First-principles data

isolated neutral Ru–Os diatomic system, lowest-energy electronic state found by scalar-relativistic r2SCAN -> E_HOMO at R = 1.5 Å -3.93 eV, E_HOMO at R = 1.6 Å -4.00 eV, E_HOMO at R = 1.8 Å -4.13 eV, E_HOMO at R = 2 Å -4.52 eV
3C-silicon carbide, C-site Cl, defect charge of +1 by r2SCAN meta-GGA -> Cl displacement from the ideal lattice site 0.00 Å
amorphous In-Ga-Zn-O (In:Ga:Zn = 2:2:1), O atom (bonded to 3 Ga; 3.17 Å from the defect) at interstitial H (charge +1; as a hydroxyl; nearest metals Ga at 2.3 Å, Ga at 2.5 Å, Ga at 2.5 Å, In at 2.6 Å and Zn at 3.0 Å) by r2SCAN meta-GGA (remark: not checked against measurements; a learned potential made the glass; without the cell's charged background, about 0.2 eV higher per unit of positive charge; with the core hole its sign may differ) -> O 1s binding energy shift without final-state effects, relative to the O average in the defect-free film 0.12 eV, O 1s binding energy shift in the initial-state approximation, relative to the same atom without the defect 0.34 eV
a free-standing (001) film of 8 cation layers cut from tetragonal (P42/nmc) Hf0.5Zr0.5O2, indexed on a 3.6 × 3.6 × 5.2 Å cell, Hf and Zr in alternate planes, bare by one-shot HSE06 on r2SCAN+rVV10 orbitals and geometries (remark: not checked against measurements) -> γ_surf (mean of both faces) 1.3 J/m², E − E(bulk monoclinic P21/c) 385.3 meV per cation, relative energy of the parent bulk polymorph, referenced to bulk monoclinic P21/c 125.5 meV per cation